Computed values

WMoCSi in Pmm2 by PBEsol → formation enthalpy -0.02 eV/atom
BaAlSi in P-6m2 by PBEsol → formation enthalpy -0.42 eV/atom